monoclinic CoPdO4 (cobalt palladium oxide) (P2/c) was studied in r2SCAN+U, where its cell volume per atom equals 9.4 Å^3/atom.
Within r2SCAN, monoclinic Ca3Ga3As4 (calcium gallium arsenide) (P2/m) is found to have a mass density of 4.39 g/cm³, an energy above the lowest-energy combination of other phases of 21 meV per atom and an atomisation energy per atom of 3.56 eV atom⁻¹.
Within HSE06, tetragonal Be2ZnP2 (beryllium zinc phosphide) (P-4m2) is found to have a theoretical band-gap energy of 0.32 eV.
trigonal Y-Pd-Bi compound YPd3Bi3 (P3m1) was studied in r2SCAN+rVV10, where its enthalpy of formation equals -0.56 eV atom⁻¹.
Within r2SCAN, triclinic Cu2SiO5 (P-1) is found to have a net magnetic moment μ of 0.00 μ_B/atom.
rhombohedral Y2Pt2Te5 (yttrium platinum telluride) (R-3) was studied in r2SCAN+rVV10, where its net magnetic moment μ equals 0.00 μ_B/atom.
Within r2SCAN, tetragonal Hf-Ti-Co-Pd compound Hf2Ti3Co2Pd13 (P4/mmm) is found to have an incompressibility of 195 GPa.
Within r2SCAN+rVV10, monoclinic AgGa2As (silver gallium arsenide) (C2) is found to have a net magnetic moment μ of 0.00 μ_B/atom.
monoclinic Ta4Pt5Ge5 (tantalum platinum germanide) (Cc) was studied in HSE06, where its theoretical direct band gap equals 1.48 eV and its theoretical band gap with SOC equals 1.45 eV.
hexagonal Al2NbO5 (aluminum niobium oxide) (P63/mmc) was studied in r2SCAN, where its net magnetic moment μ equals 0.01 μ_B/atom.
BiV3O6 (P21/c) was studied in r2SCAN+U+rVV10, where its mass density equals 6.73 g/cm³ and its energy above the lowest-energy combination of other phases equals 26 meV per atom.
triclinic W3Se5S5 (P1) was studied in HSE06, where its theoretical direct band gap equals 1.78 eV.
monoclinic Ba2GaSe3 (barium gallium selenide) (C2/c) was studied in r2SCAN, where its cell volume per atom equals 32.6 Å^3/atom.
tetragonal Ti2Si5 (titanium silicide) (P4/mbm) was studied in r2SCAN, where its mass density equals 3.84 g/cm³, its energy above the lowest-energy combination of other phases equals 260 meV per atom, its atomisation energy per atom equals 4.88 eV atom⁻¹ and its DOS at E_F equals 0.61 per eV per atom.
Within r2SCAN, trigonal Li2O (lithium oxide) (P-3) is found to have a shear modulus of 57 GPa and a Young's modulus (Y) of 140 GPa. As measured, Li2O (Fm-3m) has a Young's modulus of 140 GPa (ceramic).
Within r2SCAN, hexagonal Co3RhSi2 (cobalt rhodium silicide) (P-62m) is found to have a net magnetic moment μ of 0.52 μ_B/atom.
Within r2SCAN, hexagonal Ti-Fe-Pd compound TiFePd6 (P63/mmc) is found to have a shear modulus of 74 GPa and a Young's modulus (Y) of 197 GPa.
Within r2SCAN, monoclinic ScRhB (scandium rhodium boride) (P2/m) is found to have an enthalpy of formation of -0.85 eV atom⁻¹.
cubic ordered Zr0.5Ti0.5F3 (Fm-3m) was studied in r2SCANh, where its maximum local magnetic moment equals 1.37 Bohr magnetons, its J_s equals 0.00 T and its energy change from FM to the most stable non-FM ordering equals -3 meV per magnetic atom.
Within r2SCAN+rVV10, monoclinic ordered LaSb0.8P0.2 (C2/m) is found to have a cell volume per atom of 33.3 Å^3/atom.
Within r2SCAN, alpha-Al2O3 (R-3c) is found to have a mass density of 3.99 g/cm³ and an atomisation energy per atom of 6.45 eV atom⁻¹. Experiment gives it a density of 4 g/cm³ (corundum, ruby) and a cohesive energy of 731 kcal/mol (corundum).
Within r2SCAN, Cs4VS5 (C2/m) is found to have a cell volume per atom of 36.9 Å^3/atom.
Within r2SCAN+U, Ba3Mo2O7 (I4/mmm) is found to have a net magnetic moment μ of 0.00 μ_B/atom.
tetragonal Fe6AlSi (iron aluminum silicide) (P4/mmm) was studied in r2SCAN, where its maximum local magnetic moment equals 2.71 Bohr magnetons, its J_s equals 1.79 T, its modulus of the electron spin polarization P(E_F) equals 41 % and its energy change from FM to the most stable non-FM ordering equals 113 meV per magnetic atom. Measurements on Fe3Al0.5Si0.5 (alloy) find a saturation moment per atom of 1.38 μB (10 K, spontaneous magnetisation, vibrating sample magnetometer).